crystal  space group  functional  result
orthorhombic lanthanum orthotantalate  -  r2SCAN meta-GGA  net magnetization 0.00 μ_B/atom
orthorhombic Ba4Sb2Te  Pnma, No. 62  r2SCAN+rVV10  V/N 44.4 Å³/atom